Simulation summary

Within r2SCAN+SOC, a (101)-oriented surface of Pt2Rh [I41/amd] (d_slab = 7.6 Å) is found to have a computed energy gap of 0.00 eV.